optB86b-vdW on r²SCAN geometries predicts that dissolved Re in AuAl2 (Fm-3m) (element-rich limits at μi = μi(pure element) or where a vacancy formation energy reaches zero, other compounds neglected) (remark: the same calculation in r2SCAN missed its lab check; a moment differs between the k-meshes; this route is in doubt) has an Au-rich equilibrium activation enthalpy of diffusion via V_Al, with its most stable site as the zero of energy of 2.54 eV and an activation energy for Al-vacancy-mediated diffusion at equilibrium under Al-rich conditions, referenced to the most stable site of 5.18 eV.

DFT-r2SCAN gives dissolved Ag in PtAl2 (Fm-3m) (rich limits set by the pure elements or spontaneous vacancies, ignoring other compounds) (remark: this method missed its lab check) a Pt-rich equilibrium activation enthalpy of diffusion via V_Al, with its most stable site as the zero of energy of 1.98 eV and an activation energy for Al-vacancy-mediated diffusion at equilibrium under Al-rich conditions, referenced to the most stable site of 5.28 eV.